First-principles data

Crystal; Space group; System; experimental value; Theory; Calculated band gap [eV]
C4NiSc3(100) surface; Immm; 5.1-Å-thick slab; bulk C4NiSc3 (Immm): band gap 0 eV (a metal, no gap); HSE06; 0.00
Co4Fe2NiRu3; Pm; -; -; LDA; 0.00
Co4FeHf2Ni2; C2; -; -; r²SCAN; 0.00
Be2ZnCdSi4P8; C2; -; -; PBEsol; 0.00
ordered Cd0.5Hg0.5Te0.5S0.5; Cc; -; -; HSE06; 0.83
Al6As5Se; C2/m; -; -; HSE06; 0.00
Al4IrRh(010) surface; C2/m; 5.4-Å-thick slab; -; HSE06; 0.00
AsRhS(110) surface; P213; 8.1-Å-thick slab; bulk AsRhS (phase not stated): band gap 1.2 eV; SG4; 0.00